Simulation summary

Crystal  System  Functional  Remark  ΔG of reaction at 100 °C and 1 bar [kJ mol⁻¹]  ΔG of reaction at 200 °C and 1 bar [kJ mol⁻¹]  ΔG of reaction at 300 °C and 1 bar [kJ mol⁻¹]  ΔG of reaction at 400 °C and 1 bar [kJ mol⁻¹]
gas-phase reaction MoCl5 + SiF(OSiH3)3 → MoCl4F + SiCl(OSiH3)3  second reactant: a molecular model of a fluoride; surface modeled: silica  ωB97M-V//ωB97X-D3(BJ)  not checked against measurements  30.8  30.3  30.0  29.6